## Si(100)-2×1 saturated with one NH<sub>2</sub> and one H per dimer (NH<sub>2</sub> groups aligned on one side of the row), gain peak (mostly the symmetric N-H stretch of NH2 bonded to Hf and Si) in the infrared difference spectrum (after less before, reacting groups only, field normal to the surface, 20 cm-1 line width) of the step N-H* + HfCl4 → N-HfCl3* + HCl, 1.2 nm² cell
r2SCAN+rVV10 results
remark: the product may have lower forms
harmonic vibrational wavenumber ν̃: 3404 cm^-1